Simulation summary

At the PBE+D3(BJ) level, zinc tin nitride in P$\bar{6}$m2 shows a volume of 15 Å³ per atom.

According to PBE, Zn$_{2}$STe in P3m1 (strained +3.38% in shear between [1$\bar{1}$00] and [11$\bar{2}$0]) has a mean distance to the nearest neighbour of 2.453 Å, a shortest distance from Zn to its first shell of neighbours of 2.346 Å and a longest distance from Zn to its first shell of neighbours of 2.659 Å.

At the PBE+D3(BJ) level, SnZnO$_{2}$ in P4mm shows a calculated smallest direct gap of 1.795 eV.

According to PBE, KRe$_{2}$S$_{6}$ in Fd$\bar{3}$m (under 8 GPa) has a volume of 22 Å³ per atom.

At the PW91 level, RuSi in Fm-3m (remark: doubtful: it includes the strain energy of another functional's geometry) shows an energy relative to the P213 structure of 627.6 meV/atom.

According to r2SCAN, Zr$_{2}$TiGeO$_{8}$ in Cm ((010) plane strained biaxially by -3.6%) (remark: doubtful) has a hole mass (harmonic mean over directions) of 3.646 m_e and an energy relative to the unstrained cell of 40.20 meV/atom.

At the PET-OMat-S (machine-learned potential) level, ScSr$_{2}$TaO$_{6}$ in Pmm2 (+0.5% strain applied along the [100] axis) shows a volume of 14 Å³ per atom.

In experiments on Co (β, fcc (A1), Fm-3m), the density is 8.7 g/cm³ (291 K). According to PBEsol, Co in Fm-3m (spins alternating (001) planes) has a density of 9.949 g/cm³ and a mean distance to the nearest neighbour of 2.405 Å.

According to revPBE, Ge$_{2}$SSe in Pmm2 (remark: doubtful: it includes the strain energy of another functional's geometry) has a formation energy of -0.2 eV per atom.

According to HSE03, ScBa2NbO6 in P4/mmm has a calculated smallest direct gap of 1.740 eV.

According to r2SCAN, HfCoSi in F$\bar{4}$3m has a magnetic moment of 0.3 μB per atom.

At the rev-vdW-DF2 level, 2H-tungsten diselenide (under 6 GPa) shows a change in volume of -8.914 %.

At the LDA level, BC8 silicon ((001) plane strained biaxially by -2%) shows a lowest optical phonon at the zone centre (negative if imaginary) of 143.5 cm⁻¹.

According to r2SCAN+rVV10, Ti$_{2}$ZrWSi$_{4}$ in Pm has a calculated band gap of 0.0 eV.

According to MACE-MPA-0 (machine-learned potential), Li₂H₆SeSO₁₀ in No. 1 (-0.8% biaxial strain parallel to (010)) has a volume of 11 Å³ per atom.

According to PBE, artroeite (H$_{2}$PbAlO$_{2}$F$_{3}$) ((001) plane strained biaxially by +1.2%) has an energy relative to the unstrained cell of 0.768 meV/atom and a mean in-plane stress, positive in tension of 0.954 GPa.